Computed values

Formula & Space group & Case & Functional & Remark & Result \\
\hline
alpha-Al₂O₃ & R3̄c & interstitial molybdenum (Moᵢ), net spin 3 μB at charge +3 and 2 μB at charge +2 & HISS & the same atoms are lower as another defect; this method missed its lab check & transition level above valence band (+3/+2) 3.58 eV; transition level below conduction band (+3/+2) 5.87 eV \\
Si-Si bond cleavage in SiH₂(SiH₃)-SiH₃ (a cluster model of silicon) by OH⁻ in aqueous solution & - & no further explicit waters, etchant at 1 mol/L, associative path & B3LYP-D4/C-PCM & this method missed its lab check; with so few waters the barrier may be far off & Gibbs energy rise at 25 °C (between the two points that set ωB97M-V's barrier) 31.1 kJ/mol \\
anatase TiO₂ & I4₁/amd & interstitial lanthanum (Laᵢ), in the lowest form on its migration path & r2SCAN meta-GGA & a rival form or path lies close; not checked against measurements & lowest principal value of the elastic dipole (positive if it expands the crystal) (charge +3, Fermi level at the valence band top) 39.7 eV; middle principal value of the elastic dipole (positive if it expands the crystal) (charge +3, Fermi level at the valence band top) 53.0 eV; highest principal value of the elastic dipole (positive if it expands the crystal) (charge +3, Fermi level at the valence band top) 55.5 eV \\
amorphous In-Zn-O with In:Zn = 5:1 & - & O atom (bonded to 3 In; 2.87 Å from the defect) at an O vacancy holding two H (charge +2; as one H on metal and a hydroxyl; the missing O was bonded to 3 In; nearest metals In at 1.9 Å, In at 2.2 Å, In at 2.7 Å, In at 3.1 Å and In at 3.3 Å) & HSE06 on r2SCAN geometries & such values missed their lab check; a learned potential made the glass & quadrupole coupling C_Q of ¹⁷O 6.18 MHz \\
reaction Ni(Me-amd)2* → Ni(CH3NC(CH3)NCH2)(Me-amd)* + H* on Ni/Si-terminated NiSi(111) precovered with 3.9 I per nm² & - & 1.54 nm² cell, Me-amd: N,N'-dimethylacetamidinate & r2SCAN+rVV10//rev-vdW-DF2 & the same calculation in rev-vdW-DF2 missed its lab check on clean surfaces' barriers; the barrier may be far too high, as the path may not begin at the reactant's lowest pose; the layer rearranges into a higher form than its reference, and a lower one may exist & energy of the transition state relative to the gas-phase reactant -2.73 eV; energy of the transition state less that on the clean surface, both relative to the gas 1.13 eV \\
monoclinic ZrO₂ & - & manganese replacing zirconium (Mn_Zr), net spin 4 μB at charge -1 and 5 μB at charge -2 & HISS & the host also self-traps holes; such values missed their lab check & emission width at 0 K (hole capture at charge -2) 0.54 eV \\
NbCl₄I + HI → NbCl₃I₂ + HCl (gas-phase protonolysis) & - & - & transition-state theory with Eckart tunneling on ωB97M-V//ωB97X-D3(BJ) & this method missed its lab check on rates & log10 of the reaction probability per collision (100 °C, high-pressure limit) -9.3; log10 of the reaction probability per collision (200 °C, high-pressure limit) -8.2; log10 of the reaction probability per collision (300 °C, high-pressure limit) -7.5; log10 of the reaction probability per collision (400 °C, high-pressure limit) -7.0 \\
Si-N bond-breaking reaction in wet etching of silicon nitride by aqueous HF plus H₃O⁺ (cluster model Si(NH₂)₃-NHSi(OH)₃) & - & 3 further explicit waters, etchant at 1 mol/L, its parts already together, associative path & ωB97M-V/C-PCM//B3LYP-D4 & this method missed its lab check; probably overstates the barrier, as another protonated group would leave first; ωB97M-V's Si-N barriers are far below those from measured etch rates & Gibbs energy barrier at 25 °C (largest rise from the reactants or any minimum reached first) 68.0 kJ/mol; log10 of the Eyring rate per bond in s⁻¹ (25 °C, 1 mol/L of preassociated etchant) 0.9 \\